Task: estimate the HSE06 result for Hf substituting for La (site 1 of 2) in La3Ag3Zn8 (C2/m) (1 in 6).
Answer: electronic density of states near the Fermi level (within about 0.4 eV) 0.498 states/eV per atom